Computed values

Pb₂SnTiO₆ [Pmm2, orthorhombic] | r2SCAN | computed smallest direct gap 2.360 eV
CdGa₂S₄ [I4̄, tetragonal], constrained to the CdAl₂S₄ lattice | PBE | computed smallest direct gap 2.360 eV; vs observed: unstrained CdGa2S4 (I-4): smallest direct gap 3.44 eV (optical absorption)
zinc-blende GaN [F4̄3m, cubic], constrained to the AlN lattice | PBE+D3 | computed smallest direct gap 2.265 eV; vs observed: unstrained GaN (zincblende, F-43m): band gap 3.3 eV (low temperature)
Ba₂LaTaO₆ [Pmm2, orthorhombic], under an applied pressure of 8 GPa | HSE06@PBE | computed smallest direct gap 3.673 eV